Computed values

formula  space group  case  method  remark  result
pair of neutral Ca and Sb atoms in vacuum  -  lowest electronic state found, relative to the separate atoms  scalar-relativistic MP2  not checked against measurements  pair interaction energy at an interatomic distance of 1.2 Å 81.44 eV; pair interaction energy at an interatomic distance of 1.3 Å 55.78 eV; pair interaction energy at an interatomic distance of 1.4 Å 38.10 eV; pair interaction energy at an interatomic distance of 1.5 Å 26.21 eV; pair interaction energy at an interatomic distance of 1.6 Å 18.20 eV; pair interaction energy at an interatomic distance of 1.8 Å 8.910 eV
Al  #225  N atoms randomly occupying interstitial sites, 12.0 per 100 lattice sites  PBEsol  -  density 2.75 g cm⁻³; volume change relative to the perfect crystal with the same number of lattice sites (uncertainty at least 0.5 percentage points) 6.7 %
H-containing amorphous SiBCN (8 at.% H, simulated as Si₂₈B₂₄N₅₄C₈H₁₀)  -  reaction B-N + NH3 → B-NH2 + H-N of one molecule with one B-N bond, mean over 3 typical bonds  r²SCAN on r²SCAN+rVV10 geometries  barely checked against measurements; the glass is a bond-switching model; this glass's gap and easiest reactions may be those of defects; probably about 0.2 eV too low, to judge by coupled cluster on molecules; at some sites the attacked bond doesn't fully break; at some sites it includes the molecule's move from another atom, where it may react more easily  E_act with respect to the molecule's most favorable state next to the bond 2.30 eV
alpha-quartz SiO2  P3221  Al on Si's site next to N on O's site, charge +1, spin 1/2, about C1 symmetry, nucleus: N with 1 O at 1.34 Å, 1 Si at 1.82 Å and 1 Al at 1.92 Å, part of the defect and with the most spin  r²SCAN on HSE06 geometries  in a test radical the isotropic part was over 25% off the all-electron value  isotropic hyperfine parameter A_iso of ¹⁴N 53.4 MHz; axial part b of the ¹⁴N hyperfine interaction (A∥ = a_iso + 2b) 35.9 MHz